First-principles data

Within PBEsol, harmonic, PdZrRb2As2 (P42/nmc) is found to have a lowest Γ-point optical phonon frequency (PBEsol, negative if imaginary) of 20 cm-1, a highest zone-centre vibrational frequency in PBEsol neglecting LO–TO splitting of 237 cm-1, a min ω_ph(q) over cell-doubling q (PBEsol, < 0 if imaginary) of 13 cm-1, a PBEsol minimum phonon frequency ω_min (negative if imaginary, otherwise set to 0) of 0 cm-1, an ω_max (PBEsol phonons) of 241 cm-1 and a PBEsol mean phonon frequency ⟨ω⟩ of 122 cm-1.
PbCa2H2 (I4/mmm) (element: Pb) was studied in PBEsol, harmonic, where its lowest Γ-point optical phonon frequency (PBEsol, negative if imaginary) equals 93 cm-1, its highest zone-centre vibrational frequency in PBEsol neglecting LO–TO splitting equals 1036 cm-1, its min ω_ph(q) over cell-doubling q (PBEsol, < 0 if imaginary) equals -27 cm-1, its PBEsol minimum phonon frequency ω_min (negative if imaginary, otherwise set to 0) equals -27 cm-1 and its ω_max (PBEsol phonons) equals 1090 cm-1.
bismuth antimonide (Fm-3m) was studied in PBEsol, harmonic, where its lowest Γ-point optical phonon frequency (PBEsol, negative if imaginary) equals -100 cm-1, its highest zone-centre vibrational frequency in PBEsol neglecting LO–TO splitting equals -100 cm-1, its min ω_ph(q) over cell-doubling q (PBEsol, < 0 if imaginary) equals 17 cm-1, its PBEsol minimum phonon frequency ω_min (negative if imaginary, otherwise set to 0) equals -100 cm-1 and its ω_max (PBEsol phonons) equals 134 cm-1.
NiYC (P42/mmc) was studied in PBEsol, harmonic, where its lowest Γ-point optical phonon frequency (PBEsol, negative if imaginary) equals 120 cm-1, its highest zone-centre vibrational frequency in PBEsol neglecting LO–TO splitting equals 849 cm-1, its min ω_ph(q) over cell-doubling q (PBEsol, < 0 if imaginary) equals 55 cm-1, its PBEsol minimum phonon frequency ω_min (negative if imaginary, otherwise set to 0) equals 0 cm-1, its ω_max (PBEsol phonons) equals 903 cm-1 and its PBEsol mean phonon frequency ⟨ω⟩ equals 319 cm-1.
dolomite-type BaTi(BO3)2 (R-3) was studied in PBEsol, harmonic, where its lowest Γ-point optical phonon frequency (PBEsol, negative if imaginary) equals 83 cm-1, its highest zone-centre vibrational frequency in PBEsol neglecting LO–TO splitting equals 1220 cm-1, its min ω_ph(q) over cell-doubling q (PBEsol, < 0 if imaginary) equals 32 cm-1, its PBEsol minimum phonon frequency ω_min (negative if imaginary, otherwise set to 0) equals 0 cm-1, its ω_max (PBEsol phonons) equals 1385 cm-1 and its PBEsol mean phonon frequency ⟨ω⟩ equals 495 cm-1.
Within PBEsol, harmonic, O3-ScNaO2 (R-3m) is found to have a lowest Γ-point optical phonon frequency (PBEsol, negative if imaginary) of 165 cm-1, a highest zone-centre vibrational frequency in PBEsol neglecting LO–TO splitting of 528 cm-1, a min ω_ph(q) over cell-doubling q (PBEsol, < 0 if imaginary) of 85 cm-1, a PBEsol minimum phonon frequency ω_min (negative if imaginary, otherwise set to 0) of 0 cm-1, an ω_max (PBEsol phonons) of 641 cm-1 and a PBEsol mean phonon frequency ⟨ω⟩ of 324 cm-1.
Within PBEsol, harmonic, OsMnGdH6 (F-43m) (element: H) is found to have a lowest Γ-point optical phonon frequency (PBEsol, negative if imaginary) of 70 cm-1, a highest zone-centre vibrational frequency in PBEsol neglecting LO–TO splitting of 1890 cm-1, a min ω_ph(q) over cell-doubling q (PBEsol, < 0 if imaginary) of 24 cm-1, a PBEsol minimum phonon frequency ω_min (negative if imaginary, otherwise set to 0) of 0 cm-1, an ω_max (PBEsol phonons) of 1890 cm-1 and a PBEsol mean phonon frequency ⟨ω⟩ of 701 cm-1.
Within PBEsol, harmonic, Mg2YLu3B4 (P-3m1) (element: Y) is found to have a lowest Γ-point optical phonon frequency (PBEsol, negative if imaginary) of 21 cm-1, a highest zone-centre vibrational frequency in PBEsol neglecting LO–TO splitting of 745 cm-1, a min ω_ph(q) over cell-doubling q (PBEsol, < 0 if imaginary) of 9 cm-1, a PBEsol minimum phonon frequency ω_min (negative if imaginary, otherwise set to 0) of 0 cm-1, an ω_max (PBEsol phonons) of 745 cm-1 and a PBEsol mean phonon frequency ⟨ω⟩ of 299 cm-1.
Within PBEsol, harmonic, Al6Fe2NaSi3 (P6/mmm) (element: Si) is found to have a lowest Γ-point optical phonon frequency (PBEsol, negative if imaginary) of 98 cm-1, a highest zone-centre vibrational frequency in PBEsol neglecting LO–TO splitting of 493 cm-1, a min ω_ph(q) over cell-doubling q (PBEsol, < 0 if imaginary) of 76 cm-1, a PBEsol minimum phonon frequency ω_min (negative if imaginary, otherwise set to 0) of 0 cm-1, an ω_max (PBEsol phonons) of 504 cm-1 and a PBEsol mean phonon frequency ⟨ω⟩ of 253 cm-1.
Within PBEsol, harmonic, Ti2CN (R-3m) (element: Ti) is found to have a lowest Γ-point optical phonon frequency (PBEsol, negative if imaginary) of 234 cm-1, a highest zone-centre vibrational frequency in PBEsol neglecting LO–TO splitting of 712 cm-1, a min ω_ph(q) over cell-doubling q (PBEsol, < 0 if imaginary) of 162 cm-1, a PBEsol minimum phonon frequency ω_min (negative if imaginary, otherwise set to 0) of 0 cm-1, an ω_max (PBEsol phonons) of 712 cm-1 and a PBEsol mean phonon frequency ⟨ω⟩ of 428 cm-1.
Within PBEsol, harmonic, In2ErPmTe4 (R-3m) is found to have a lowest Γ-point optical phonon frequency (PBEsol, negative if imaginary) of 37 cm-1, a highest zone-centre vibrational frequency in PBEsol neglecting LO–TO splitting of 157 cm-1, a min ω_ph(q) over cell-doubling q (PBEsol, < 0 if imaginary) of 23 cm-1, a PBEsol minimum phonon frequency ω_min (negative if imaginary, otherwise set to 0) of 0 cm-1, an ω_max (PBEsol phonons) of 157 cm-1 and a PBEsol mean phonon frequency ⟨ω⟩ of 85 cm-1.
Within PBEsol, harmonic, AlBaLi6 (R-3m) (element: Ba) is found to have a lowest Γ-point optical phonon frequency (PBEsol, negative if imaginary) of 48 cm-1, a highest zone-centre vibrational frequency in PBEsol neglecting LO–TO splitting of 383 cm-1, a min ω_ph(q) over cell-doubling q (PBEsol, < 0 if imaginary) of -6 cm-1 and an ω_max (PBEsol phonons) of 397 cm-1.
Pd2ScGe2 (I4/mmm) (element: Ge) was studied in PBEsol, harmonic, where its lowest Γ-point optical phonon frequency (PBEsol, negative if imaginary) equals 89 cm-1, its highest zone-centre vibrational frequency in PBEsol neglecting LO–TO splitting equals 304 cm-1, its min ω_ph(q) over cell-doubling q (PBEsol, < 0 if imaginary) equals 29 cm-1, its PBEsol minimum phonon frequency ω_min (negative if imaginary, otherwise set to 0) equals 0 cm-1, its ω_max (PBEsol phonons) equals 311 cm-1 and its PBEsol mean phonon frequency ⟨ω⟩ equals 151 cm-1.
Within PBEsol, harmonic, bismuth oxyselenide (I4/mmm) is found to have a lowest Γ-point optical phonon frequency (PBEsol, negative if imaginary) of 53 cm-1, a highest zone-centre vibrational frequency in PBEsol neglecting LO–TO splitting of 431 cm-1, a min ω_ph(q) over cell-doubling q (PBEsol, < 0 if imaginary) of 21 cm-1, a PBEsol minimum phonon frequency ω_min (negative if imaginary, otherwise set to 0) of 0 cm-1, a maximum phonon frequency (PBEsol) of 498 cm-1 and a PBEsol mean phonon frequency ⟨ω⟩ of 200 cm-1.
Within PBEsol, harmonic, AlOs2Si (Fm-3m) is found to have a lowest Γ-point optical phonon frequency (PBEsol, negative if imaginary) of 129 cm-1, a highest zone-centre vibrational frequency in PBEsol neglecting LO–TO splitting of 373 cm-1, a min ω_ph(q) over cell-doubling q (PBEsol, < 0 if imaginary) of 53 cm-1, a PBEsol minimum phonon frequency ω_min (negative if imaginary, otherwise set to 0) of 0 cm-1, an ω_max (PBEsol phonons) of 403 cm-1 and a PBEsol mean phonon frequency ⟨ω⟩ of 229 cm-1.
Within PBEsol, harmonic, CoNiGd2O6 (R-3) is found to have a lowest Γ-point optical phonon frequency (PBEsol, negative if imaginary) of 63 cm-1, a highest zone-centre vibrational frequency in PBEsol neglecting LO–TO splitting of 602 cm-1, a min ω_ph(q) over cell-doubling q (PBEsol, < 0 if imaginary) of 21 cm-1, a PBEsol minimum phonon frequency ω_min (negative if imaginary, otherwise set to 0) of 0 cm-1, an ω_max (PBEsol phonons) of 610 cm-1 and a PBEsol mean phonon frequency ⟨ω⟩ of 308 cm-1.